First-principles data

monoclinic InGaAl₄Sb₄As₂ (space group Cm)
functional: PBEsol
energy of mixing ΔE_mix (reference states: InGaAl₄Sb₆ and InGaAl₄As₆, both in space group Cm): 29.34 meV per atom